First-principles data

crystal & symmetry & system & method & remark & result \\
\hline
hexagonal Bi2Ge3O9 & #176 & H_{O} defect (next to 1 Ge), on 1 of 18 sublattice sites & r2SCAN0 & - & calculated largest Eg near the Fermi energy 2.597 eV; calculated electronic gap between occupied and empty levels 2.584 eV; net μ_spin per cell 1 Bohr magnetons; highest spin magnetic moment among all atomic sites 0.415 Bohr magnetons \\
orthorhombic Ti4Pt3NiGe4 & #38 & Sb_{Ge} defect (next to 4 Pt), on 1 of 8 sublattice sites & SOGGA11 & - & calculated largest Eg near the Fermi energy 0.662 eV; calculated electronic gap between occupied and empty levels 0.000 eV \\
YAM (Y4Al2O9) & - & neutral Vac_{Y} defect (site 4 of 4), supercell size: 60 atoms & CAM-B3LYP & doubtful & calculated largest Eg near the Fermi energy 4.950 eV \\
tetragonal Fr4TeO5 & #79 & Ta_{Te} defect, on 1 of 4 sublattice sites & HSE06 & doubtful: the cell's symmetry or starting geometry may have kept it from a lower structure & calculated largest Eg near the Fermi energy 1.565 eV; calculated electronic gap between occupied and empty levels 1.133 eV; highest spin magnetic moment among all atomic sites 0.268 Bohr magnetons \\